{"formula": "SiO₂ glass of ordinary density modelled by the bond-switching method", "case": "one H2 molecule, most stable site in a single supercell, center 2.81 Å from the nearest unperturbed host atom, shortest guest–host distance d(H–O) = 2.57 Å, static", "xc": "r²SCAN+rVV10", "remark": "the glass is a bond-switching model", "net AIM charge on the molecule [e]": 0.00, "molecular bond length [angstrom]": 0.746, "max. glass-atom displacement [angstrom]": 0.04, "strain energy stored in the glass [eV]": 0.00}
{"formula": "OSG (SiCOH) with two methyl groups per three Si atoms (modeled as Si₂₇C₁₈O₄₅H₅₄)", "case": "one HF molecule, most stable site in a single supercell, center 1.47 Å from the nearest unperturbed host atom, shortest guest–host distance d(H–O) = 1.62 Å, static", "xc": "r²SCAN+rVV10", "remark": "the glass is a bond-switching model", "net AIM charge on the molecule [e]": -0.05, "molecular bond length [angstrom]": 0.961, "max. glass-atom displacement [angstrom]": 1.65, "strain energy stored in the glass [eV]": 0.09}